Ba2SiSb2As2 (space group Fdd2) by r2SCAN meta-GGA → formation enthalpy -0.80 eV atom⁻¹